compound & system & theory & remark & result \\
\hline
an isolated pair of neutral Kr and Hg atoms & lowest electronic state found, classical scattering by the repulsive part of the potential, by centre-of-mass energy & scalar-relativistic r2SCAN & not checked against measurements & σ$_{m}$ at 100 eV 5.32 Å²; σ$_{m}$ at 300 eV 3.40 Å²; σ$_{m}$ at 1000 eV 1.94 Å²; σ$_{m}$ at 3000 eV 1.06 Å² \\
an isolated pair of neutral Se and Pt atoms & lowest electronic state found, classical scattering by the repulsive part of the potential, by centre-of-mass energy & scalar-relativistic CCSD(T) & not checked against measurements & σ$_{m}$ at 100 eV 4.76 Å²; σ$_{m}$ at 300 eV 3.18 Å²; σ$_{m}$ at 1000 eV 1.81 Å²; σ$_{m}$ at 3000 eV 0.999 Å² \\
an isolated pair of neutral S and Ta atoms & lowest electronic state found, classical scattering by the repulsive part of the potential, by centre-of-mass energy & scalar-relativistic LDA & not checked against measurements & σ$_{m}$ at 100 eV 3.96 Å²; σ$_{m}$ at 300 eV 2.47 Å²; σ$_{m}$ at 1000 eV 1.31 Å²; σ$_{m}$ at 3000 eV 0.676 Å² \\
an isolated pair of neutral F and Cr atoms & lowest electronic state found, classical scattering by the repulsive part of the potential, by centre-of-mass energy & scalar-relativistic CCSD(T) & not checked against measurements; less sure, as one determinant describes the pair poorly & σ$_{m}$ at 3000 eV 0.266 Å² \\
isolated neutral Al–Ru diatomic system & lowest electronic state found, classical scattering by the repulsive part of the potential, by centre-of-mass energy & scalar-relativistic ωB97M-V & not checked against measurements & σ$_{m}$ at 100 eV 3.59 Å²; σ$_{m}$ at 300 eV 2.17 Å²; σ$_{m}$ at 1000 eV 1.07 Å²; σ$_{m}$ at 3000 eV 0.514 Å² \\
isolated neutral Ni–Sn diatomic system & lowest electronic state found, classical scattering by the repulsive part of the potential, by centre-of-mass energy & scalar-relativistic LDA & not checked against measurements & σ$_{m}$ at 100 eV 4.27 Å²; σ$_{m}$ at 300 eV 2.75 Å²; σ$_{m}$ at 1000 eV 1.49 Å²; σ$_{m}$ at 3000 eV 0.796 Å² \\
isolated neutral Ar–Se diatomic system & lowest electronic state found, classical scattering by the repulsive part of the potential, by centre-of-mass energy & scalar-relativistic CCSD(T) & not checked against measurements & σ$_{m}$ at 100 eV 3.93 Å²; σ$_{m}$ at 300 eV 2.31 Å²; σ$_{m}$ at 1000 eV 1.11 Å² \\
isolated neutral H–Rb diatomic system & lowest electronic state found, classical scattering by the repulsive part of the potential, by centre-of-mass energy & scalar-relativistic r2SCAN & not checked against measurements & σ$_{m}$ at 100 eV 1.08 Å²; σ$_{m}$ at 300 eV 0.458 Å²; σ$_{m}$ at 1000 eV 0.151 Å²; σ$_{m}$ at 3000 eV 0.0479 Å² \\
isolated neutral Ru–Hg diatomic system & lowest electronic state found, classical scattering by the repulsive part of the potential, by centre-of-mass energy & scalar-relativistic PBE0 & not checked against measurements & σ$_{m}$ at 100 eV 5.48 Å²; σ$_{m}$ at 300 eV 3.54 Å²; σ$_{m}$ at 1000 eV 2.07 Å²; σ$_{m}$ at 3000 eV 1.17 Å² \\
isolated neutral Co–Rh diatomic system & lowest electronic state found, classical scattering by the repulsive part of the potential, by centre-of-mass energy & scalar-relativistic PBE0 & not checked against measurements & σ$_{m}$ at 100 eV 3.73 Å²; σ$_{m}$ at 300 eV 2.40 Å²; σ$_{m}$ at 1000 eV 1.37 Å²; σ$_{m}$ at 3000 eV 0.748 Å² \\
isolated neutral Na–K diatomic system & lowest electronic state found, classical scattering by the repulsive part of the potential, by centre-of-mass energy & scalar-relativistic ωB97M-V & not checked against measurements & σ$_{m}$ at 100 eV 2.93 Å²; σ$_{m}$ at 300 eV 1.49 Å²; σ$_{m}$ at 1000 eV 0.683 Å²; σ$_{m}$ at 3000 eV 0.277 Å² \\
isolated neutral B–Ca diatomic system & lowest electronic state found, classical scattering by the repulsive part of the potential, by centre-of-mass energy & scalar-relativistic CCSD(T) & not checked against measurements & σ$_{m}$ at 100 eV 2.01 Å²; σ$_{m}$ at 300 eV 1.05 Å²; σ$_{m}$ at 1000 eV 0.410 Å²; σ$_{m}$ at 3000 eV 0.155 Å² \\